According to RPBE ΔSCF on r²SCAN+rVV10 geometries, a Br atom (bonded to 2 Ti of the surface) of adsorbed atomic Br on bare C54-phase TiSi2(001) (at a coverage of 0.64/nm²) (remark: its lab check passed, but had no case like this; the thin slab distorts; the surface is metastable, as it has a lower form; includes a rearrangement of the slab; a bond of the surface opens) has a Br 3d5/2 core-level binding energy (CLBE, Fermi-level reference, aligned to one measured peak) of 69.16 eV.